Simulation summary

With r2SCAN+rVV10, we obtain for a single Hf atom on free-standing graphene with a three-atom vacancy (at the relaxed adatom position) a Hf Bader charge of 2.15 e, a Hirshfeld atomic spin moment, Hf of 0.00 μ_B, a total magnetic moment of 0 μ_B and a distance of closest approach between Hf and C atoms of 2.08 Å.